Computed values

Compound & Space group & Theory & Remark & Energy of mixing ΔE_mix (reference states: K₂SeBr₃Cl₃ and Rb₂SeBr₃Cl₃, both in space group R3̄m) [meV/atom] \\
\hline
rhombohedral RbKSeBr₃Cl₃ & R3m, #160 & PBE+D3 & doubtful: it includes the strain energy of another functional's geometry & 0.772 \\